Task: estimate the r2SCAN result for MoTiC (space group Pmn2₁).
Answer: mass density 6.908 g/cc, average nearest-neighbour interatomic distance 2.099 Å, a 2.975 Å, b lattice parameter 5.302 Å, cell parameter along the c axis 4.749 Å and ⟨d_NN⟩ (Mo site, 3-fold coordination) 2.119 Å

Task: estimate the r2SCAN result for Ni₂VHfGe₄ (space group P4mm).
Answer: mass density 8.966 g/cc, average nearest-neighbour interatomic distance 2.512 Å, a 3.686 Å, cell parameter along the c axis 8.690 Å and ⟨d_NN⟩ (V site, 12-fold coordination) 2.748 Å